Simulation summary

InMg2PN4 (space group No. 31) by r²SCAN => specific heat at constant volume at 298 K 0.526 kJ/(kg K)
silver palladium fluoride (Ag3PdF6) (space group No. 14) by r²SCAN (remark: without LO-TO splitting) => highest Γ-point phonon frequency 504 1/cm
AgCuCdSnSe4 (space group I-4), electrons by HSE06 + SOC => Seebeck coefficient S at T = 300 K and doping concentration 1e+18 cm⁻³ -188 μV/K, Seebeck coefficient S at T = 300 K and doping concentration 1e+19 cm⁻³ -62 μV/K
vacancy-ordered double perovskite TiRb2Br6, hole transport by HSE06 + SOC => maximum PF/τ at 300 K 20 ×10¹⁰ W/(m K² s), maximum PF/τ at 600 K 47 ×10¹⁰ W/(m K² s), maximum PF/τ at 900 K 63 ×10¹⁰ W/(m K² s)